First-principles data

We ran HSE06+D3 on sodium palladium oxide (Na₂PdO₂) (Immm, no. 71) and found that its cell volume per atom is 13 A^3/atom.
We ran r2SCANh on strontium tungsten oxide (Sr₇W₄O₁₉) (C2/m, no. 12) and found that its cell volume per atom is 13 A^3/atom.
When Ge₃TeSe₂ (C2/m, no. 12) is calculated with r2SCAN+rVV10, the cell volume per atom is 26 A^3/atom.
When MgHfCl6 (P-31c) is calculated with r2SCAN+U+rVV10, the cell volume per atom is 25 A^3/atom.